Computed values

Compound  Space group  System  Method  Remark  Result
a Si vacancy near the interface of SiO2 on the polar faces of 4H-SiC (model 3)  -  5.8 Å into the 4H-SiC from interface 1, the Si face, (0001), of 4H-SiC against SiO2, at a site bonded to 4 C  HISS  one site in one model; shallow levels aren't counted; the defect moves or rebonds away from this site; includes a wider rearrangement of the stack  stable charge state q at E_F = E_V (4H-SiC) 2 e; stable charge state for E_F at the 4H-SiC conduction band minimum -3 e
β-Si₃N₄  -  Os_Si, charge +2, spin 1, about Cs symmetry  HSE06  the ground state is unsure  total net spin on nitrogen atoms 0.87 electrons; total net spin on osmium atoms 1.04 electrons; total net spin on silicon atoms 0.09 electrons
low-density a-InGaZnO₄ model with ρ = 5.53 g·cm⁻³  -  O atom (bonded to 2 Ga; 3.35 Å from the defect) at an O vacancy with one H 4.3 Å away (charge +1; as H on metal; the missing O was bonded to 3 Ga and 1 Zn; the metals nearest to the vacant site are Ga at 2.1 Å, Zn at 2.2 Å, Ga at 2.4 Å, Ga at 2.5 Å and Ga at 3.1 Å)  r2SCAN  such values missed their lab check; a learned potential made the glass; the structure isn't a minimum in HSE06  ¹⁷O NMR quadrupolar coupling parameter C_Q 5.08 MHz; EFG asymmetry parameter η 0.86
(101) surface of α-cristobalite SiO₂ with 4.9 Q³ silanols/nm²  -  band of the rock of CH3 bonded to N (the 3rd highest in wavenumber of 4 such; 2 modes per cell) at the reacting site after the step Hf-O-H* + SiH(NMe2)3 → Hf-O-SiH(NMe2)2* + HNMe2 (earlier: HfCl4 binds at O-H and loses Cl as HCl, then H2O replaces the grafted group's Cl with OH, releasing HCl (three times)), 1.6 nm² cell  rev-vdW-DF2  such values missed their lab check in r2SCAN+rVV10; the product may have lower forms  intensity-weighted average harmonic wavenumber 1134 cm^-1
2H-AlN  -  B_Al-Zr_Al complex, in its lowest form at each charge  r2SCAN  not checked against measurements  relaxation volume in charge state 0 -0.7 Å^3; biaxial strain coefficient of the formation energy, (001) plane, tensile strain positive, charge state q = 0 -68 meV/%; dE_f/dε for uniaxial stress ∥ [100] (ε > 0 in tension, q = 0, min. over orientations) -56 meV/%; strain derivative of the defect formation energy for uniaxial stress along [100] (tensile strain positive), charge state 0, maximum over defect orientations -8 meV/%
SiO₂/Si₃N₄ stack  -  Si atom (bonded to 1 O at 1.62 Å and 3 N at 1.73 to 1.79 Å; bonded to the added O; 3.1 Å into the amorphous Si3N4 from the interface) at interstitial O (charge 0; 2.9 Å into the amorphous Si3N4 from the interface) in a stack  PBEsol ΔSCF on HSE06 geometries  atoms' shifts narrowly missed their lab check; one small model of the interface; atoms move off their sites; the frozen core made Si's shifts 12% too large in test molecules  Si 2p core-level shift relative to the same atom in the defect-free structure 0.31 eV; Si 2p ΔBE, initial-state part (with defect minus without, same atom) 0.19 eV; core-hole screening contribution to the Si 2p shift with respect to the same atom in the absence of the defect 0.12 eV
Ru(acac)2(CO)2 adsorbed on Ru(10-15) precovered with 1.2 acac per nm²  -  1.69 nm² cell, acac: acetylacetonate  rev-vdW-DF2  -  longest Ru-C bond length in the adsorbate 1.93 Å
Σ13 (431)[-111] symmetric tilt grain boundary in bcc Mo  -  pulled along its normal at 0 K with the lateral lattice held, 40-site bicrystal 2.7 Å across at its narrowest with boundaries 13 Å apart, 450 eV cutoff, strain counted from the clean bicrystal's length, tension positive  r2SCAN  -  normal traction at 0% strain 0.0 GPa; normal traction at 3% strain 9.6 GPa; normal traction at 6% strain 17.4 GPa; normal traction at 9% strain 23.6 GPa; normal traction at 12% strain 28.2 GPa; normal traction at 13.5% strain 29.6 GPa
reaction Ti(CH3)Cl3* → TiCl3* + CH3* on Al-terminated γ-TiAl(110) precovered with 6.6 C2H5 per nm²  -  1.37 nm² cell  harmonic transition-state theory on r2SCAN+rVV10//rev-vdW-DF2  the same calculation in rev-vdW-DF2 missed its lab check on clean surfaces' barriers; the barrier may be far too high, as the path may not begin at the reactant's lowest pose; the surface itself rearranges; the energy of spin polarization is rev-vdW-DF2's; the layer rearranges into a higher form than its reference, and a lower one may exist; may include a further rebuilding of the surface; the slab's lower magnetic state isn't used; may be too fast, as any rise to the separated fragments isn't counted  log10 of the reactive sticking coefficient at 300 °C, neglecting site blocking by the layer -28.7
Cu solute at the fcc Ir Σ5 (001) twist boundary  -  1.35 solute atoms per nm²  PBEsol  the same calculation in r2SCAN missed its lab check  lowest segregation energy E_seg,min with respect to the most stable solute site in bulk Ir (negative if bound) -0.26 eV
regular Si-O bond near the interface of the (100) face of orthorhombic Hf₀.₅Zr₀.₅O₂ on amorphous SiO₂  -  0.6 Å into the amorphous SiO2 from interface 1, total charge 0, reaction: among the atoms of Si-O + NH3, a step that breaks Hf-O, Hf-O and N-H and forms Hf-O and O-H  HSE06  one path at one site in one model; a more direct path may be much lower; not checked against measurements  E_a,fwd 2.72 eV; energy of the transition state relative to the final state 0.25 eV
NiSi2  Fm-3m  fluorite-type structure, in shear on (001) along [100], other stresses relaxed  r2SCAN  -  Si–Si distance for the most elongated Si–Si neighbor pair under 17.5% shear strain 2.882 Å; Si–Si distance for the most elongated Si–Si neighbor pair under 19.2% shear strain 2.921 Å; Si–Si distance for the most elongated Si–Si neighbor pair under 20.1% shear strain 2.942 Å; Si–Si distance for the most elongated Si–Si neighbor pair under 21% shear strain 2.962 Å; Si–Si distance for the most elongated Si–Si neighbor pair under 24.5% shear strain 3.032 Å; Si–Si distance for the most elongated Si–Si neighbor pair under 28% shear strain 3.104 Å
N₂ molecule at an interstitial site in amorphous InGaZnO with an In:Ga:Zn ratio of 3:2:1  -  -  r2SCAN  a learned potential made the glass; not checked against measurements; a lower hop is often missed; one hop doesn't show how mobile it is  standard deviation σ over sites neighbouring voids of the smallest energy barrier for N₂ to reach another site in one jump in the 0 charge state 0.79 eV
ZrSi2  Cmcm  Ti migration by the vacancy mechanism, on Zr's site, paired with a vacancy of Zr, axes c < a < b  PBEsol on r2SCAN geometries  not checked against measurements  vacancy–solute binding energy, positive for attraction 0.16 eV
wurtzite GaN  P6₃mc, No. 186  Au_Ga, charge 0, spin 1, about Cs symmetry, nucleus: Ga with 4 N at 1.93 to 1.95 Å, 3.34 Å from the atom with the most spin  r2SCAN on HSE06 geometries  the ground state is unsure  ⁶⁹Ga quadrupolar coupling constant C_Q 6.40 MHz; net unpaired spin inside the atomic Voronoi polyhedron 0.001 electrons
originally bare rutile-type GeO₂(110) slab with 1.9 O nm⁻² removed and 2 Br added in place of each  -  1.07 nm² cell  r2SCAN+rVV10  sensitive to the slab's thickness  broken backbonds per supercell 0
Ni₂Si  Pnma, No. 62  freestanding 1.05 nm (001) film, 18 atomic layers, both faces Ni-terminated and cut 0.64 Å above the next Si layer  r2SCAN  this method missed its lab check on elements' work functions  Φ 4.68 eV
unsupported (0001)-oriented slab of 6 cation layers from the P-3m1 hexagonal polymorph of La₂O₃  -  indexed on a 3.9 × 3.9 × 6.1 Å cell, 2×2 cell, bare  r2SCAN+rVV10  not checked against measurements  mean bond length in cation plane 1 from each surface, averaged over both sides 2.438 Å; mean bond length in cation plane 2 from each surface, averaged over both sides 2.451 Å; mean bond length in cation plane 3 from each surface, averaged over both sides 2.451 Å
gaseous MgH(tBu)  -  name: (tert-butyl)hydridomagnesium  G0W0@ωB97X-D3(BJ)//ωB97X-D3(BJ)  -  ionisation energy of occupied level 1, counted from the highest, degenerate levels grouped 8.1 eV
NbAl3  I4/mmm  D022 structure, under a constant hydrostatic pressure of 8 GPa, in tension along [100], other stresses relaxed, stress and strain counted from the hydrostatic state  RPBE  past the first instability in r2SCAN  true stress in tension at 14.5% strain 24.1 GPa; true stress in tension at 15% strain 23.8 GPa; true stress in tension at 15.6% strain 23.3 GPa; true stress in tension at 16.2% strain 22.0 GPa; true stress in tension at 17.5% strain 2.72 GPa
amorphous In-Ga-Zn oxide (In:Ga:Zn = 1:3:2)  -  O atom (bonded to 1 In, 1 Ga and 2 Zn; 2.91 Å from the defect) at an O vacancy (charge +2; the missing O was bonded to 1 In, 2 Ga and 1 Zn; nearest metals In at 2.1 Å, Zn at 2.3 Å, Ga at 2.4 Å, Ga at 2.4 Å and In at 2.8 Å)  LAK on r2SCAN geometries  such values missed their lab check; a learned potential made the glass  ¹⁷O NMR quadrupolar coupling parameter C_Q 2.21 MHz
Al substituting for Ni at the coincidence interface of Si-terminated NiSi₂(111) with N-terminated TiN(111)  -  one solute atom per 0.88 nm², matched at 7:12 surface cells, rotated by 10.9°, TiN strained by -2.8% and -2.8%  r2SCAN  this method missed its lab check; an idealized interface, with no sites tried inside the TiN; may not be fully relaxed; the conductor would break within itself first; the fracture surfaces are metastable  Rice-Wang change in cleavage work per impurity atom (negative when embrittling), impurity left on the NiSi₂ side of the cleaved interface -1.48 eV; ΔW_sep (solute on the NiSi₂ fracture surface) -0.27 J m⁻²
InGaZnO4 (R3m) with Te on 11.1% of the In sites (1.4×10²¹ cm⁻³)  -  crystal with Ga and Zn in separate layers, periodic array of neutral dopants, at the undoped r2SCAN lattice, site symmetry m, no spin-orbit coupling  HSE06 on r2SCAN geometries  not checked against measurements; another form is close in energy, and other methods may prefer it; one dopant per cell can't show mixed charge states  number of conduction electrons per impurity atom 1
monolayer GaSe on a polar monolayer of CuBiP2Se6  -  √3×√3 on 1×1 cells, rotated by 30°, the polar layer strained to fit, the polar layer's dipole towards GaSe, which lies on its side with the Cu  r2SCAN+rVV10  not checked against measurements  interlayer E_bind 15.78 meV Å⁻²; vertical separation between the closest atomic planes of neighboring layers 3.280 Å; electrostatic potential jump across the slab, top minus bottom vacuum 0.257 V; interlayer electron transfer (polar layer → GaSe) 1.04 ×10¹² cm⁻²
ZrC  Fm-3m, No. 225  Mo diffusing by the vacancy mechanism, on Zr's site, paired with a vacancy of Zr  PBEsol on r2SCAN geometries  not checked against measurements; a lower path may be missing; activation energies built on it missed their lab check  migration energy for three-dimensional diffusion 5.78 eV; maximum saddle-point energy of the dopant-moving jumps, with the lowest dopant–vacancy pair as zero 5.78 eV
bare Ta(110) surface  -  N atom (in C6H18HfN3; bonded to 2 C and Hf, and to Ta of the surface; one of 2 alike) of the adsorbed product of the step Hf(NMe2)4 → Hf(NMe2)3* + NMe2*, coverage 0.81 per nm²  r2SCAN on r2SCAN+rVV10 geometries  the product may have lower forms  Bader charge on N in the ground state -1.32 e; Bader atomic charge q(N) in the core-hole final state, hole charge counted -1.23 e; change in adsorbate Bader electron population from the ground state to the core-hole state (overestimates electron transfer) 0.68
Co-doped wurtzite ZnO with Co on 33.3% of cation sites  -  stress-free, one quasi-random Zn32Co16O48 cell  r2SCAN+rVV10  an electronic state is unsure  mean Zn charge state from Bader partitioning, positive for electron loss 1.29 e; mean Co charge state from Bader partitioning, positive for electron loss 1.28 e; mean O charge state from Bader partitioning, positive for electron loss -1.29 e
wurtzite AlN co-doped with In (12.5% of cation sites) and Y (12.5% of cation sites)  -  stress-free, one quasi-random Al36In6Y6N48 cell, lowest unconstrained path found for polarization reversal in 48 formula units  r2SCAN  not checked against measurements  polarization reversal barrier 72.6 meV per formula unit
HfOF₂ in amorphous form  -  ligand transfer F* + AlCl(CH3)2 → Cl* + AlF(CH3)2, which hands Cl to a top Hf atom (originally bonded to 6 F), 1.39 nm² cell  r2SCAN+rVV10  not checked against measurements; one site of one small amorphous model  adsorption energy of the reactant in the initial state, negative when bound -2.01 eV; overall reaction energy, separated reactants to separated products 0.04 eV; ΔE_rxn (separated reactants → adsorbed products, before desorption) -2.17 eV; product desorption energy 2.22 eV
m-HfO₂  -  S_O-W_Hf complex, in its lowest form at each charge  r2SCAN  the supercell may bias an open shell's anisotropy; not checked against measurements  lowest principal value of the elastic dipole tensor for q = +1, E_F = E_VBM (positive = expansive) 5.7 eV; intermediate principal component of the defect elastic dipole in charge state +1, Fermi energy at the valence-band maximum, positive for a defect that expands the host 12.5 eV; largest principal value of the elastic dipole tensor in charge state +1 with the Fermi level at the VBM (positive for lattice expansion) 21.6 eV
aqueous cleavage of the Si-O bond of Si(OH)2-O in the ring Si(OH)2O(SiH2O)2 (a cluster model of strained SiO2) by two HF  -  3 further explicit waters, etchant at 1 mol/L, its parts already together, associative path  ωB97M-V/C-PCM//B3LYP-D4  this method missed its lab check; the change with temperature is unreliable  log10 of the reaction rate per bond in 1/s from the Eyring equation at 80 °C with the preassociated etchant complex at 1 M 1.5
Si₀.₅Ge₀.₅(100)-(2×1):H (one H per dimer atom)  -  etch step (*Si)GeF3 + HF(g) → *SiH + GeF4(g) (HF breaking the last Ge-Si back bond; once the site has reacted with 2 HF), at the Ge that starts bonded to F at 1.73, F at 1.75, F at 1.75 and Si at 2.39 Å, whose 2.39 Å bond breaks, 1.22 nm² cell  rev-vdW-DF2//r2SCAN+rVV10  r2SCAN+rVV10 missed its lab check on barriers; one random arrangement of the alloy  activation energy from the adsorbed state 2.06 eV; barrier height relative to the separated reactants 1.65 eV